Computed values

DFT-r2SCAN run on (112̄) CaCrF₅ surface [C2/c, No. 15] finished: IP = 6.24 eV